## W2P3 (space group P-6m2, No. 187)
PET-MAD-S 1.6 (machine-learned potential) results
bulk modulus: 189 GPa

## Mg4SnSiO8 (space group I-4, No. 82)
PBEsol results
bulk modulus: 103 GPa